Calculated properties

| crystal | space group | case | functional | remark | result |
|---|---|---|---|---|---|
| ($\bar{1}$11) facet of monoclinic HfO$_{2}$ hydroxylated to 2.3 terminal and 2.3 bridging OH sites per nm² | - | gain peak (mostly the bend of CH bonded to two C and Hf; the 3rd highest in wavenumber of 4 such) in the infrared difference spectrum (after less before, reacting groups only, field normal to the surface, 20 cm-1 line width) of the step O-H* + HfCp2Cl2 → O-Hf(C5H5)2Cl* + HCl, slab model with a cell area of 1.3 nm² | r2SCAN+rVV10 | such values missed their lab check in r2SCAN+rVV10; other bonds also changed, which the equation doesn't show; the product may have lower forms | harmonic wavenumber 1089 cm-1 |
| an As dangling bond (backed by three Ga) with added F near the interface of HfO2 on GaAs(110) | - | 1.1 Å into the GaAs from interface 2, the lower (110) face of GaAs against HfO2 | HISS | one site in one model; shallow levels aren't counted; a lower structure may be missing; the passivant doesn't stay bonded at the defect; the defect moves or rebonds away from this site; its depth differs with its charge | stable charge with the Fermi level at the VBM of GaAs -1 e; stable charge with the Fermi level at the CBM of GaAs -2 e |
| Ba-substituted Pbca Hf$_{0.5}$Zr$_{0.5}$O$_{2}$ (antipolar orthorhombic), Ba/(all cations) = 3.12%, compensating O vacancy site fraction = 1.56% | - | polar-phase (001) in-plane lattice, ε$_{∥}$ = -2%, this phase in its lowest-energy epitaxial orientation, single quasirandom Zr$_{16}$Hf$_{15}$BaO$_{63}$ supercell | r2SCAN | not checked against measurements | energy relative to the polar Pca21 film -42.5 meV per formula unit |
| a-In-Zn-O (cation ratio In:Zn = 2:1) | - | O atom (bonded to 4 In; 2.95 Å from the defect) at interstitial H (charge -1; as H on metal; nearest metals In at 1.8 Å, In at 1.9 Å, Zn at 2.6 Å, In at 3.2 Å and Zn at 3.5 Å) | r2SCAN | such values missed their lab check; a learned potential made the glass; usually not the lowest form at this charge | quadrupole coupling C_Q of ¹⁷O 1.43 MHz; field-gradient asymmetry η 0.70 |
| (100) surface of Si$_{0.5}$Ge$_{0.5}$ with each dimer capped by OH at silicon and H at germanium, the groups alternating sides along the row | - | Ru atom (bonded to 4 O) of intact adsorbed RuO4, θ = 0.82 nm⁻² | r2SCAN+rVV10 | one random arrangement of the alloy; at best metastable, as a reacted form is lower; a bond of the surface opens | shortest bond length Ru-O 1.67 Å; longest bond length Ru-O 1.91 Å; height above the adsorbate-free surface's top heavy atom 1.9 Å |
| thermal ALD growth of Rh on the Rh(100) surface by alternating pulses of (η5-C5H5)Rh(C2H4)2 and O$_{3}$ | - | doses: 10 Pa for 2 s then 100 Pa for 10 s, with 5 s purges | a mean-field microkinetic model on RPBE//rev-vdW-DF2 (worse than guessing on published processes) | this model missed its lab check; the precursor already loosens a ligand as it lands; the model has no sink for the precursor's carbon, so any that stays limits growth; no sign that the precursor is stable; saturation is unsure, as dense layers rebuild the surface; near this end, the outcome rests on a by-product's vapour pressure, which is very unsure; near this end, etching may be this functional's error | highest temperature of the ALD window (scanned from 50 to 400 °C) 375 °C |
| diffusion of the pair of substitutional Mg and a vacancy on Al sites along the Σ5 (310)[001] symmetric tilt grain boundary in L12 Al3Sc | - | - | r2SCAN | not checked against measurements | migration barrier (along [001]) 1.39 eV; migration barrier (along [1-30]) 2.34 eV; migration barrier in the easiest direction minus the bulk's 0.30 eV; migration barrier in the easiest direction minus the bulk's, plus the segregation energy -1.09 eV |
| deprotonation of aqueous [Au(C$_{6}$H$_{5}$N$_{3}$)(H$_{2}$O)$_{3}$]³⁺ to give [Au(C$_{6}$H$_{5}$N$_{3}$)(OH)(H$_{2}$O)$_{2}$]²⁺ and H⁺ | - | ligand, in any protonation state: benzotriazole | ωB97M-V/SMD//B3LYP-D4 with no outer waters and a literature proton hydration energy | this method missed its lab check; the method's mean absolute error on like measurements is 4.1 log units | pKa at 25 °C -19.2; standard Gibbs energy of reaction at 25 °C -109.6 kJ/mol |
| amorphous In-Ga-Zn oxide (In:Ga:Zn = 1:2:1) | - | O atom (bonded to 2 Ga and 1 Zn; 3.33 Å from the defect) at interstitial H (charge -1; as H on metal; nearest metals In at 1.7 Å, Ga at 1.8 Å, Ga at 2.5 Å, Zn at 3.1 Å and Ga at 3.4 Å) | LAK on r2SCAN geometries | such values missed their lab check; a learned potential made the glass; usually not the lowest form at this charge; includes a lasting rearrangement of the glass | quadrupole coupling C_Q of ¹⁷O 5.32 MHz |
| alpha-cristobalite SiO$_{2}$ (101) surface carrying 4.9 × 10¹⁴ single silanols/cm² | - | loss peak (mostly the O-H stretch of weakly hydrogen-bonded OH bonded to Si; the higher in wavenumber of 2 such) in the infrared difference spectrum (after less before, reacting groups only, field normal to the surface, 20 cm-1 line width) of the step O-H* + SiMe3Cl → O-SiMe2Cl* + CH4, slab model with a cell area of 1.6 nm² | r2SCAN+rVV10 | not checked against measurements; the product may have lower forms | infrared intensity lost (per cell, as that of one line of the same height) 1.7 km/mol |
| cubic O$_{3}$Sc$_{2}$ | - | substitutional rhenium impurity at the scandium site, substitutional site 8a, coordination number 6 with O ligands, mean bond length at the site 2.12 Å | DD-RSH-CAM | - | distance from the Re atom to its nearest neighbour, O (charge +4) 1.86 Å; displacement of the Re atom from the lattice site (charge +4) 0.00 Å; distance from the Re atom to its nearest neighbour, O (charge +3) 1.91 Å; displacement of the Re atom from the lattice site (charge +3) 0.00 Å; distance from the Re atom to its nearest neighbour, O (charge +2) 1.94 Å; displacement of the Re atom from the lattice site (charge +2) 0.00 Å |
| single Hf atom on free-standing ML 1H-WSe$_{2}$ with an in-plane Se divacancy, both vacancies in the top face at adjacent sites | - | - | HSE06+rVV10 on r2SCAN+rVV10 geometries | not checked against measurements; leaving the opening costs more | barrier to pass through the sheet from where it lands (from above) 4.71 eV; barrier to pass through the sheet from where it lands (from below) 0.91 eV |
| a-In-Zn-O (cation ratio In:Zn = 1:5) | - | Zn atom (neighbours O at 1.93, 1.94 and 2.02 Å; H at 1.69 Å; nearest metal Zn at 2.70 Å; 1.69 Å from the defect) at an O vacancy holding one H (charge +1; as H on metal; the missing O was bonded to 1 In and 3 Zn; nearest metals Zn at 2.0 Å, Zn at 2.2 Å, In at 2.6 Å, Zn at 2.7 Å and Zn at 3.2 Å) | LAK on r2SCAN geometries | such values missed their lab check; a learned potential made the glass | quadrupole coupling C_Q of ⁶⁷Zn 12.6 MHz; field-gradient asymmetry η 0.52 |
| Si(110), with one H on each top Si atom, after replacing 2.4 H per nm² by I | - | 1.25 nm² cell | HSE06//r2SCAN+rVV10 | r2SCAN+rVV10 missed its lab check on level shifts | highest occupied level of the slab's upper half (relative to vacuum) -5.49 eV; lowest unoccupied level of the slab's upper half (relative to vacuum) -3.85 eV |
| an O vacancy with added NH near the interface of SiO2 on Si0.5Ge0.5(001) strained to Si | - | 0.3 Å into the Si0.5Ge0.5 from interface 1 | r2SCAN | one site in one model; not checked against measurements | passivation reaction energy (negative if exothermic) exchanging atoms with N2 molecules and H2 molecules (Fermi level at mid-gap of Si0.5Ge0.5) -2.75 eV; passivation reaction energy (negative if exothermic) from NH3, releasing H2 (Fermi level at mid-gap of Si0.5Ge0.5) -1.76 eV |
| amorphous multicomponent oxide with In, Ga and Zn cations in a mole ratio of 5:1:3 | - | O atom (bonded to 3 In and 1 Zn; 3.64 Å from the defect) at an O vacancy (charge +2; the missing O was bonded to 2 In and 2 Zn; nearest metals Zn at 2.4 Å, In at 2.6 Å, Zn at 2.6 Å, In at 2.7 Å and In at 3.3 Å) | HSE06 on r2SCAN geometries | such values missed their lab check; a learned potential made the glass; includes a lasting rearrangement of the glass; the sign means little, as η is near 1 | quadrupole coupling C_Q of ¹⁷O 3.77 MHz |
| unsupported (101) nanosheet comprising 6 cationic layers of t-ZrO$_{2}$ (P42/nmc) | - | indexed on a 3.6 × 3.6 × 5.2 Å cell, with 2 H2O taken up on each face, doped with 2 Gd for Zr and 1 O vacancy per 45 Å² cell, dopants in the outermost cation layer | LDA on r2SCAN+rVV10 geometries | not checked against measurements; sensitive to the arrangement of H | change on doping in the vacuum-level step (face near the dopants minus far face) -1.16 eV |
| single Zr-for-Mo substitution 4.6 Å deep in the Si-terminated (10$\bar{1}$1) slab of hexagonal MoSi$_{2}$ | - | - | BEEF-vdW on rescaled rev-vdW-DF2 geometries | the same calculation in rev-vdW-DF2 missed its lab check on pure metals | substitution energy (Zr taken from solid Zr, Mo returned to solid Mo) 0.26 eV |
| adsorbed SiHI$_{2}$ on Si-terminated Mo$_{3}$Si(110) carrying 8.9 pre-adsorbed Cl per nm² | - | periodic surface cell of 1.35 square nanometres | rev-vdW-DF2 | the surface itself rearranges | net Bader charge on the adsorbate 0.11 e; work function change on adsorption -0.26 eV; highest harmonic wavenumber of the adsorbate 2174 cm-1 |
| C_i near the interface of nitrided SiO$_{2}$ with polar-face 4H-SiC | - | 5.6 Å into the amorphous SiO2 from interface 1, the Si face, (0001), of 4H-SiC against nitrided SiO2, bonded to 1 O + 1 Si at charge +2, bonded to 1 O + 2 Si at charge -1 | TASK | one site in one model; one charge is only metastable; includes a wider rearrangement of the stack; the same calculation in HSE06 missed its lab check | transition level above valence band of 4H-SiC (+1/0) -0.36 eV; transition level above valence band of 4H-SiC (0/-1) 3.53 eV |
| splitting of surface-bound CH$_{3}$OH into surface-bound CH$_{3}$O and H on the ruthenium (10$\bar{1}$5) surface already carrying 1.8 cyclopentadienyl ligands per square nanometer | - | periodic surface cell of 1.69 square nanometres | harmonic transition-state theory on r2SCAN+rVV10//rev-vdW-DF2 | the same calculation in rev-vdW-DF2 missed its lab check on clean surfaces' barriers | log10 of the forward rate constant in s⁻¹ (200 °C) 8.3; log10 of the forward rate constant in s⁻¹ (300 °C) 9.1; log10 of the forward rate constant in s⁻¹ (400 °C) 9.7; log10 of the backward rate constant in s⁻¹ (300 °C, per site at unit coverages) -0.6 |
| adsorbate-free Pt(111) surface | - | ordered monolayer of the thiol C12H23F3S (R-SH → RS* + ½ H2, R = 12,12,12-trifluorododecyl), areal density 5 nm⁻², 1-molecule supercell | r2SCAN+rVV10 on rev-vdW-DF2 geometries | this kind of calculation missed its lab check; such changes were mostly too negative | change in work function on coating -0.56 eV |
| gas-phase reaction Al(CH$_{3}$CH(CH$_{3}$)O)(CH$_{3}$)$_{2}$ + F → Al(CH$_{3}$C(CH$_{3}$)O)(CH$_{3}$)$_{2}$ + HF, an abstraction | - | - | ωB97M-V//ωB97X-D3(BJ) | - | Eckart tunneling factor at the highest transition state (100 °C) 1; Eckart tunneling factor at the highest transition state (200 °C) 1; Eckart tunneling factor at the highest transition state (300 °C) 1; Eckart tunneling factor at the highest transition state (400 °C) 1 |
| the aqueous oxidation of the Al-As bond of Al(OH)2(H2O)-AsH2 (a cluster model of AlAs) by Br2 | - | 3 further explicit waters, etchant at 1 mol/L, multistep oxidation | ωB97M-V/SMD//B3LYP-D4 | this method missed its lab check; rough, as its top isn't a saddle; the metal has fewer neighbors than in many solids, so may react far more easily than its film; the metal may hold too few waters; ωB97M-V's barriers on metals are below measured ones | Gibbs energy barrier at 25 °C (largest rise from the reactants or any minimum reached first) 4.7 kJ/mol; log10 of the Eyring rate per bond in s⁻¹ (25 °C, 1 mol/L of etchant) 12.0 |
| bare tetragonal SrTiO3(001), TiO2-ended | - | ordered monolayer of the thiol C10H5F17S (R-SH → RS* + H*, R = 1H,1H,2H,2H-perfluorodecyl, H* on a surface anion), areal density 2.2 nm⁻², 2-molecule supercell | r2SCAN+rVV10 on rev-vdW-DF2 geometries | this kind of calculation missed its lab check; such changes were mostly too negative | change in work function on coating (the step in the vacuum level, with no band bending) 0.73 eV |
| NH$_{2}$ adsorbed on a bare GaSb(110) slab | - | intact molecule, surface coverage 0.63 nm^-2 | HSE06-D3//r2SCAN+rVV10 | the same calculation in r2SCAN+rVV10 missed its lab check | adsorption energy (negative if bound) -2.05 eV |
| Al8SbAs7 | F-43m | Zn on Al's site, an ordered alloy, on the 16e site with 3 As + 1 Sb neighbours at a mean 2.49 Å | HSE06 | a further charge may be stable; not checked against measurements | highest stable charge 0.00 e; lowest stable charge -1 e |
| molybdenite (MoS$_{2}$) | P6$_{3}$/mmc, hexagonal | substitutional fluorine impurity at the sulfur site, net spin moment: 0 μB for charge +1, 1 μB for charge 0 | HSE06 | - | mass-weighted displacement ΔQ between the charge states (+1/0) 2.43 amu^½ Å; largest displacement of an atom between the charge states (+1/0) 0.32 Å |
| Hf$_{0.5}$Zr$_{0.5}$O$_{2}$ in the antipolar Pbca structure with a cation-site Sn doping level of 6.25% | - | polar-phase (001) in-plane lattice, ε$_{∥}$ = +2%, this phase in its lowest-energy epitaxial orientation, single quasirandom Hf$_{15}$Zr$_{15}$Sn$_{2}$O$_{64}$ supercell | r2SCAN+rVV10 | - | effective coordination number of O 3.4; mean bond length of O 2.153 Å |
| rearranged bare monoclinic ZrO$_{2}$(001) after replacement of 11.2 O/nm² with 2 F each | - | in-plane supercell area: 1.07 nm2 | RPBE//r2SCAN+rVV10 | a rebuilt layer, which a real surface needn't reach | shift of the vacuum level from the unmodified surface (against the potential deep in the slab) -0.17 eV |
| fluorinated monoclinic ZrO2(-111), with 18.0 F per nm² | - | reaction Zr* + 4 F* + 4 H2(g) → Zr vacancy + ZrH4(g) + 4 HF(g) at a top Zr atom (originally bonded to 6 F; already out on the surface, 6.4 Å from its lattice site), in a rebuilt form of the surface, 1.33 nm² cell | ωB97M-V//r2SCAN+rVV10 | r2SCAN+rVV10 missed its lab check on which materials etch; the surface has many rebuilt forms, and lower ones may exist; the surface is metastable, as it has a lower form | overall reaction energy per atom removed 11.71 eV |
| theta-Al2O3 | C2/m | Hf on Al's site next to interstitial H, charge +1, spin 1/2, on the Al site with 6 O at a mean 1.93 Å, about Cs symmetry | HSE06 | this charge is never the stable one | net spin on all the Al atoms 0.10 electrons; net spin on all the H atoms 0.35 electrons; net spin on all the Hf atoms 0.18 electrons; net spin on all the O atoms 0.37 electrons |